According to r²SCAN shifted to the HSE06 gap, monoclinic AlNbO4 [C2/m] has a refractive index at 589 nm for light polarized along b of 1.94, a n(589 nm) nearly ⊥ bc of 2.03 and a refractive index n for 589 nm light polarised at 6° to the c axis of 2.05.
At the r²SCAN+rVV10 level, C<sub>4</sub>H<sub>5</sub>N<sub>3</sub>S [P-1, No. 2] shows an average Bader volume per C atom of 7.5 Å^3, an average Bader volume per H atom of 5.4 Å^3, an average Bader volume per N atom of 17.1 Å^3 and an average Bader volume per S atom of 26.1 Å^3.
At the r2SCAN level, SrBiO(BO3) [P21/c] shows a G of 35.4 GPa, a Young's modulus of 93.3 GPa, a Poisson's coefficient ν of 0.32, a theoretical density of 6.12 g cm⁻³, an incompressibility K of 84.4 GPa and a universal anisotropy index A^U of 0.13.
According to r²SCAN+U, MoNiO<sub>9</sub>P<sub>2</sub> [Pnma, No. 62] has an electron DOS effective mass of 6.6 m_e, a conduction-band effective DOS at 300 K of 4.3e+20 per cm³, an energy distance to the next-lowest conduction band with the same spin orientation of 0.00 eV, an energy separation to the opposite-spin conduction band minimum of 0.10 eV, a hole effective mass of 4.7 m_e and a hole DOS effective mass of 5.0 m_e.
At the r2SCAN level, LaYPd4Ga2 [P-6m2] shows a La 5d partial density of states at the Fermi level per eV per La atom of 0.66, a La 4f partial density of states at the Fermi level per eV per La atom of 0.078, an Y 4d partial density of states at the Fermi level per eV per Y atom of 0.49, a Pd 4d partial density of states at the Fermi level per eV per Pd atom of 0.16, a Ga 4s partial density of states at the Fermi level per eV per Ga atom of 0.039 and a Ga 4p partial density of states at the Fermi level per eV per Ga atom of 0.67.
At the r²SCAN+rVV10 level, Ce<sub>3</sub>K<sub>3</sub>MgSe<sub>8</sub> [R-3m, No. 166] shows a current spin polarization of 100 %.
According to r2SCAN, Ag<sub>6</sub>Au<sub>5</sub>Pt [Immm, No. 71] has a first-neighbor distance r(Pt–Au) of 2.85 Å, a distance between nearest silver atoms of 2.86 Å and a distance between nearest gold atoms of 2.87 Å.
According to r2SCAN, GaPd<sub>2</sub>Sc<sub>3</sub> [P4/mmm, No. 123] has a CIE L* of 74, a colour parameter a* of 0.00, a CIELAB b* of 12 and a colour coordinate C* (CIELAB) of 12.
According to r²SCAN+rVV10, Al<sub>2</sub>Ba<sub>2</sub>MgSb<sub>4</sub> [C2/m, No. 12] has an absolute value of the nuclear quadrupole coupling constant of magnesium of 11.0 MHz, a highest NQR transition frequency for Mg of 3.29 MHz, an EFG V<sub>zz</sub> (Al) of -1.47 ×10²¹ V/m², an EFG asymmetry parameter η at the Al site of 0.41, an absolute value of the nuclear quadrupole coupling constant of aluminum of 5.22 MHz and a highest NQR transition frequency for Al of 1.52 MHz.
At the r²SCAN+rVV10 level, K8BaTe6 [I-42m] shows a calculated fundamental gap including spin–orbit effects of 0.00 eV.
At the r2SCAN level, Zr3NiIr2ZnGa2 [Amm2] shows a Zn 3d orbital occupancy per atom of 9.9, an occupied Zn 3d band centre relative to E<sub>F</sub> of -7.10 eV, a Ga 4s orbital occupancy per atom of 1.2, an occupied Ga 4s band centre relative to E<sub>F</sub> of -6.88 eV, a Ga 4p orbital occupancy per atom of 2.4 and an occupied Ga 4p band centre relative to E<sub>F</sub> of -3.09 eV.
According to r²SCAN + SOC, Br<sub>5</sub>InMnPb [C2/c, No. 15] has a magneto-crystalline anisotropy energy density K<sub>MCA</sub> of 0.029 MJ/m³ and a magnetic anisotropy energy (MAE) of 0.050 meV per magnetic atom.
At the r²SCAN+rVV10 level, Na<sub>2</sub>SbSe<sub>4</sub>Tm [P2/m, No. 10] shows a first-neighbor distance r(Tm–Se) of 2.83 Å, a first-neighbor distance r(Sb–Se) of 2.86 Å and a first-neighbor distance r(Na–Se) of 2.97 Å.
According to r2SCAN, Ba<sub>4</sub>CaMg<sub>3</sub> [Pmmm, No. 47] has a first-neighbor distance r(Ba–Mg) of 3.72 Å and a first-neighbor distance r(Ba–Ca) of 3.87 Å.
At the r2SCAN level, Hf<sub>6</sub>In<sub>5</sub>Sb [Cmmm, No. 65] shows a cell volume per atom of 21.4 Å^3/atom.
At the r2SCAN level, AcBrF<sub>2</sub> [Cmcm, No. 63] shows a m<sub>e</sub>* of 0.41 m_e.